First-principles data

orthorhombic (Pca2_1) Hf0.5Zr0.5O2(111) ferroelectric capacitor with Ru(0001) electrodes at zero bias, 6 cation planes thick, ordered alloy, at -1% biaxial strain, hcp Ru strained to fit the film, abrupt single-domain model, polarization counted from cubic fluorite; PBEsol with a finer k-mesh on r2SCAN+rVV10 geometries (remark: the same calculation in r2SCAN+rVV10 missed its lab check; includes any change in the interface's bonding); change in the interfacial barrier EC − EF on ferroelectric switching (P away from minus toward the electrode) -0.20 eV
tetragonal BaTiO3(001) film (space group P4mm) between two short-circuited SrO-terminated SrRuO3(001) electrodes, 17 cation layers, TiO2-terminated, -3% biaxial strain, cubic perovskite SrRuO3 strained to match the film, abrupt interfaces, single domain; r2SCAN+rVV10 (remark: this method missed its lab check; sensitive to spin; carriers spilled into the film in r2SCAN+rVV10, so barriers and fields reflect a pinned band edge, not the interface; includes any change in the interface's bonding); change in the interfacial barrier EC − EF on ferroelectric switching (P away from minus toward the electrode) 1.47 eV; ferroelectric modulation of the electron barrier height after scaling to a thick film (polarisation away from minus towards the electrode) 1.89 eV; effective interfacial screening length 0.160 angstrom
T-phase (P4mm) BaTiO3 (001) layer between two grounded Pt (001) contacts, 13 cation planes thick, ending in TiO2, fcc Pt strained to fit the film, abrupt single-domain model; TASK on r2SCAN+rVV10 geometries (remark: the same calculation in r2SCAN+rVV10 missed its lab check; carriers spilled into the film in r2SCAN+rVV10, so barriers and fields reflect a pinned band edge, not the interface; includes any change in the interface's bonding); change in the interfacial barrier EC − EF on ferroelectric switching (P away from minus toward the electrode) 0.64 eV
a shorted capacitor of wurtzite Al0.67Sc0.33N (0001) between Al(111) electrodes, 8 cation planes thick, ordered alloy with zigzag chains of the rarer cation, fcc Al strained to fit the film, abrupt single-domain model, with 1/3 F added for each outermost cation at its top interface, at the top electrode; LDA on r2SCAN+rVV10 geometries (remark: the same calculation in r2SCAN+rVV10 missed its lab check; an electrode reconstructed; includes any change in the interface's bonding); change in the interfacial barrier EC − EF on ferroelectric switching (P away from minus toward the electrode) 0.90 eV
wurtzite-type AlN(0001) capacitor with Ti-terminated TiC(111) electrodes at zero bias, 8 cation monolayers, single-domain state, abrupt contacts to rs-TiC strained onto the film; r2SCAN+rVV10 (remark: this method missed its lab check; includes any change in the interface's bonding); change in the interfacial barrier EC − EF on ferroelectric switching (P away from minus toward the electrode) -0.82 eV; ferroelectric modulation of the electron barrier height after scaling to a thick film (polarisation away from minus towards the electrode) -0.79 eV; effective interfacial screening length -0.026 angstrom
a shorted capacitor of wurtzite AlN (0001) between N-ended TiN(111) electrodes, 8 cation planes thick, rock-salt TiN strained to fit the film, abrupt single-domain model; TASK on r2SCAN+rVV10 geometries (remark: the same calculation in r2SCAN+rVV10 missed its lab check; an electrode reconstructed; sensitive to the k-mesh; includes any change in the interface's bonding); change in the interfacial barrier EC − EF on ferroelectric switching (P away from minus toward the electrode) -0.52 eV
T-phase (P4mm) PbTiO3 (001) layer between two grounded Cr (001) contacts, abrupt interfaces, bcc Cr metal strained to match a single-domain, PbO-terminated film of 17 cation planes; spin-polarized r2SCAN+rVV10 on geometries relaxed without spin (remark: the same calculation in r2SCAN+rVV10 missed its lab check; carriers spilled into the film in r2SCAN+rVV10, so barriers and fields reflect a pinned band edge, not the interface; includes any change in the interface's bonding); change in the interfacial barrier EC − EF on ferroelectric switching (P away from minus toward the electrode) -0.13 eV
orthorhombic (Pca2_1) Hf0.5Zr0.5O2(001) ferroelectric capacitor with W(110) electrodes at zero bias, 8 cation planes thick, ordered alloy, bcc W strained to fit the film, abrupt single-domain model, polarization counted from cubic fluorite, with 1/2 O added and 1/2 H added for each outermost cation at its top interface, at the bottom electrode; r2SCAN+rVV10 (remark: this method missed its lab check; includes any change in the interface's bonding); change in the interfacial barrier EC − EF on ferroelectric switching (P away from minus toward the electrode) -0.34 eV; ferroelectric modulation of the electron barrier height after scaling to a thick film (polarisation away from minus towards the electrode) -0.32 eV; effective interfacial screening length -0.026 angstrom
(0001)-oriented WZ AlN between two shorted SrNbO3(001) electrodes terminated by NbO2 planes, t = 8 cation planes, SrNbO3 (Pm-3m perovskite) strained to film, abrupt, single-domain; PBEsol with a finer k-mesh on r2SCAN+rVV10 geometries (remark: the same calculation in r2SCAN+rVV10 missed its lab check; the electrode is strained by up to 5.7%; an electrode reconstructed; includes any change in the interface's bonding); change in the interfacial barrier EC − EF on ferroelectric switching (P away from minus toward the electrode) 0.37 eV
capacitor stack at 0 V (film: wurtzite AlN (0001), both electrodes: Co (0001)), 8 cation planes thick, hcp Co strained to fit the film, abrupt single-domain model; PBEsol with a finer k-mesh on r2SCAN+rVV10 geometries (remark: the same calculation in r2SCAN+rVV10 missed its lab check; an electrode reconstructed; includes any change in the interface's bonding); change in the interfacial barrier EC − EF on ferroelectric switching (P away from minus toward the electrode) -0.09 eV
a shorted capacitor of wurtzite AlN (0001) between Rh(001) electrodes, 8 cation planes thick, fcc Rh strained to fit the film, abrupt single-domain model; RPBE on r2SCAN+rVV10 geometries (remark: the same calculation in r2SCAN+rVV10 missed its lab check; includes any change in the interface's bonding); change in the interfacial barrier EC − EF on ferroelectric switching (P away from minus toward the electrode) 0.07 eV
short-circuited Ni(111)/Hf0.5Zr0.5O2(111)/Ni(111) capacitor with the film in the ferroelectric Pca2_1 phase, 6 cation layers, ordered cation arrangement, fcc nickel pseudomorphic to the film, single ferroelectric domain, abrupt junctions, P relative to centrosymmetric cubic fluorite; LDA on r2SCAN+rVV10 geometries (remark: the same calculation in r2SCAN+rVV10 missed its lab check; includes any change in the interface's bonding); change in the interfacial barrier EC − EF on ferroelectric switching (P away from minus toward the electrode) -0.03 eV
metal–ferroelectric–metal stack (P4mm PbTiO3 (001) film, CoAl (001) electrodes with Co termination, short-circuited), 17 cation-containing layers, PbO facing the electrodes, CoAl of CsCl type strained into registry with the film, atomically abrupt, monodomain; LDA on r2SCAN+rVV10 geometries (remark: the same calculation in r2SCAN+rVV10 missed its lab check; sensitive to spin; carriers spilled into the film in r2SCAN+rVV10, so barriers and fields reflect a pinned band edge, not the interface; includes any change in the interface's bonding); change in the interfacial barrier EC − EF on ferroelectric switching (P away from minus toward the electrode) 0.72 eV
a shorted capacitor of tetragonal (P4mm) BaTiO3 (001) between SrO-ended SrIrO3(001) electrodes, 17 cation planes thick, ending in TiO2, cubic perovskite SrIrO3 strained to fit the film, abrupt single-domain model; TASK on r2SCAN+rVV10 geometries (remark: the same calculation in r2SCAN+rVV10 missed its lab check; includes any change in the interface's bonding); change in the interfacial barrier EC − EF on ferroelectric switching (P away from minus toward the electrode) 0.70 eV
a shorted capacitor of polar (Pca21) Hf0.5Zr0.5O2 (001) between C-ended TiC(111) electrodes, 8 cation planes thick, ordered alloy, rock-salt TiC strained to fit the film, single domain, polarization counted from cubic fluorite; r2SCAN+rVV10 (remark: this method missed its lab check; an electrode reconstructed; an interface reacted; includes any change in the interface's bonding); change in the interfacial barrier EC − EF on ferroelectric switching (P away from minus toward the electrode) -0.21 eV; ferroelectric modulation of the electron barrier height after scaling to a thick film (polarisation away from minus towards the electrode) -0.20 eV; effective interfacial screening length -0.016 angstrom
FE Hf0.5Zr0.5O2 (orthorhombic, Pca21, (001) orientation) contacted on both sides by TaN(001) electrodes shorted together, d = 8 cation planes, ordered cation sublattice, B1-phase TaN strained to be commensurate with the film, one domain, abrupt junctions, P referred to the cubic fluorite parent phase; PBEsol on r2SCAN+rVV10 geometries (remark: the same calculation in r2SCAN+rVV10 missed its lab check; the electrode is strained by up to 6.9%; includes any change in the interface's bonding); change in the interfacial barrier EC − EF on ferroelectric switching (P away from minus toward the electrode) 0.26 eV